Simulation summary

Compound & Space group & Functional & Result \\
\hline
Ba-Mg-Ga compound Ba3Mg2Ga2 & Pbcm & r2SCAN meta-GGA & Ba 5p PDOS per atom integrated over occupied states 6.0; centroid of the occupied Ba 5p PDOS (EF = 0) -14.18 eV; Ga 4s PDOS per atom integrated over occupied states 1.7; centroid of the occupied Ga 4s PDOS (EF = 0) -5.70 eV; Ga 4p PDOS per atom integrated over occupied states 3.6; centroid of the occupied Ga 4p PDOS (EF = 0) -1.15 eV \\
C6H8BrNO & P2_1/c & r2SCAN+rVV10 & mean net atomic charge of C from Bader analysis 0.12 e; mean net atomic charge of H from Bader analysis 0.30 e; mean net atomic charge of O from Bader analysis -1.22 e; mean net atomic charge of N from Bader analysis -1.19 e; mean net atomic charge of Br from Bader analysis -0.73 e \\
Bi2MgHfO6 (bismuth magnesium hafnium oxide) & P2_1/c & r2SCAN shifted to the HSE06 gap & static index of refraction (electronic only) 2.34; electronic part of the relative permittivity (εel) 5.46; refractive index at 589 nm 2.42; static electronic birefringence 0.055; birefringence (λ = 589 nm) 0.060; Abbe number Vd 21 \\
Mg-Ti compound MgTi3 & P-6m2 & r2SCAN meta-GGA & D(EF) 0.87 per eV per atom \\
LiSrLaTeO6 & F-43m & r2SCAN meta-GGA & average Bader volume of Li 2.7 Å^3; average Bader volume of Sr 15.7 Å^3; average Bader volume of La 18.3 Å^3; average Bader volume of Te 7.8 Å^3; average Bader volume of O 12.8 Å^3 \\
Sr3Al2Sn2 & Immm & r2SCAN meta-GGA & D(EF) 0.28 per eV per atom \\
Sr-Pt-Ga compound Sr4Pt2Ga3 & C2/m & r2SCAN meta-GGA & L* 80; a* value 1; CIE 1976 b* coordinate 10; metric chroma C*ab 10 \\
Cs2PbPdF6 (cesium lead palladium fluoride) & Fm-3m & r2SCAN meta-GGA & formation enthalpy -2.42 eV per atom \\